First-principles data

Ru(dmbd)(CO)3 adsorbed on Ru(0001) precovered with 3.8 NH per nm², 1.59 nm² cell, dmbd: 2,3-dimethylbutadiene by rev-vdW-DF2 -> longest C-O bond length within the adsorbate 1.24 Å
SiHOC(CH3)(CHC(CH3)(O)) on CoSi(100) terminated by both Co and Si by rev-vdW-DF2 -> longest C-O bond length within the adsorbate 1.41 Å, O-Si bond length within the adsorbate 1.68 Å, Si-H bond length within the adsorbate 1.64 Å